the reaction CH3CCHC(CH2)O* + O* → CH3CCHC(CH)O* + OH* on Mo(321)
functional: rev-vdW-DF2
remark: not checked against measurements
reaction energy (each species adsorbed separately): 0.37 eV

*RuO(CH2CHCHCH2) → *Ru(CH2CHCHCH2) + *O over Ru(10-11)
functional: optB88-vdW//rev-vdW-DF2
remark: this method puts whole depositions too far uphill
reaction energy (each species adsorbed separately): -0.25 eV